Within DFT-r2SCAN, ordered Mg0.4Cd0.2Hg0.4Te (R3m, no. 160) is found to have a formation enthalpy of -0.61 eV per atom.
ordered Bi2S0.5Se1.5Te (R3m, no. 160) was studied in PBEsol+D3(BJ) (remark: doubtful: it includes the strain energy of another functional's geometry), where its formation enthalpy equals -0.30 eV per atom.
Within DFT (LDA), RuRh2Ta (P4/mmm, no. 123) is found to have an average volume per atom of 14.0 Å³ per atom.
Cu3AuNi2 (P4/mmm, no. 123) was studied in DFT-PBEsol (remark: without LO-TO splitting), where its top zone-centre optical mode equals 265 cm-1.